[r2SCAN] tetragonal Zn5Ga2 intermetallic (space group I4/mmm): real part ε_1 of the complex permittivity for 633 nm light = -42, imaginary dielectric function ε_2(633 nm) = 23